Simulation summary

r²SCAN+SOC run on CaAg2Cu9 (C2/m), neutral Cu vacancy (site 2 of 3), 36-atom cell, from the pure elements (remark: doubtful: it includes the strain energy of another functional's geometry) finished: ΔEf = 0.66 eV
GGA-PBEsol run on InAl2P2As, film, in (100) orientation,, ~8 Å thick, indexed on the ordered crystal's axes, outermost As replaced by N finished: nearest-neighbor distance averaged over all atoms = 2.284 Å, thickness excluding van der Waals radii = 6.697 Å, separation between a replacement atom and the closest atom in the rest of the thin film = 1.848 Å
r²SCAN+SOC run on niobium sesquioxide (C2/c) finished: DOS near EF (about ±0.4 eV) = 0.243 states/eV per atom
r²SCAN+rVV10 run on disilver hydrogen phosphate (P3112) finished: formation energy from the elements = -1.38 eV per atom
GGA-PBEsol run on RhAl5 (I4/mcm), Cd_Al defect (2-fold site), 1 out of 20 finished: DOS near EF (about ±0.4 eV) = 0.362 states/eV per atom
r²SCAN run on Mg3Ni2Ga (Fd-3m), neutral C_i defect, cell size N_atoms = 24 finished: maximum host-atom displacement = 0.051 Å
r²SCAN run on (10-10)-oriented Nb2GaN surface (P63/mmc), 10.8 Å thick film finished: calculated Eg = 0.00 eV
HSE run on Sc2Zr2BiAs (I4mm), neutral Va_Bi defect, cell size N_atoms = 30 finished: DOS near EF (about ±0.4 eV) = 0.767 states/eV per atom